First-principles data

Task: estimate the DFT-r2SCAN result for Li2ZnIn2O5 (Cm, no. 8).
Answer: hydrogenic donor ionization energy ED 10.85 meV, aB* of a hydrogen-like donor 30.1 Å and total (electronic + ionic) dielectric constant ε0 for screening of a point charge 22.1

Task: estimate the DFT-r2SCAN result for La3Tl5 (Cmcm, no. 63).
Answer: volume per atom 30.2 Å³/atom

Q: What does r2SCAN, against HSE06's band edges give for a Si dopant on a vanadium site in RhVO4 (Cmcm, no. 63)?
A: The acceptor energy level EA measured from the top of the valence band is 0.48 eV and the depth of the deepest CTL from the closest band edge is 0.48 eV.

Task: estimate the DFT-r2SCAN result for the (10-10) surface plane of CaAcSi (P6_3/mmc, no. 194) (remark: perhaps lowered by a distortion).
Answer: surface energy 0.67 J/m2